- reaction Rh(cod)* → Rh* + cod* on Rh(111), cod: 1,5-cyclooctadiene: rev-vdW-DF2 (remark: a much lower path may exist; DFT didn't follow the whole path) Rh-C distance in the transition state (breaking bond) 2.52 Å, magnitude of the transition state's imaginary frequency (rigid slab) 74 cm-1, net Bader charge on the adsorbate in the transition state -0.12 e, zero-point correction to the forward barrier -0.09 eV